Formula, System, Method, Remark, Result
the gas-phase ion-pair formation e⁻ + Ir(MeCp)(CO) → Ir(MeCp)⁻ + CO⁺ + e⁻, -, ωB97M-V//ωB97X-D3(BJ), not checked against measurements; a ground state's spin is unsure, 0 K thermochemical limit for the reaction 15.96 eV
(101) surface of α-cristobalite SiO2 with a single-silanol density of 4.9 nm⁻², "C atom (in C9H24HfN3O3; bonded to 3 H and N; one of 3 alike) of the adsorbed product of the step O-Hf(NEtMe)3* + O3 → O-Hf(NEtMe)2(NMeCHMe-OOOH)* (earlier: Hf(NEtMe)4 binds at O-H and loses NEtMe as HNEtMe), adsorption density 0.61 nm⁻²", r2SCAN on r2SCAN+rVV10 geometries, the product may have lower forms, "net Bader charge of the carbon atom in the ground state 0.41 e; Q_Bader of C (final state, incl. core-hole charge) -0.76 e; change in adsorbate Bader electron population from the ground state to the core-hole state (overestimates electron transfer) 0.08; max–min spread in initial-state C 1s chemical shifts among like atoms 0.40 eV"